Calculated properties

(100)-oriented MgSiO3 surface (C2/m, no. 12), film 18.9 angstroms in thickness by DFT-PBE → calculated lowest direct band-gap energy E_dir 4.553 eV [experimental value: bulk MgSiO3 (enstatite, Pbca): band gap 8.8 eV (300 K, normal-incidence specular reflectance)]
PbCdI4 (P3m1, no. 156), neutral iodine monovacancy (site 1 of 4), 24-site supercell by PBE+D3(BJ) → net spin magnetisation per cell 1 μ_B, largest on-site spin moment 0.133 μ_B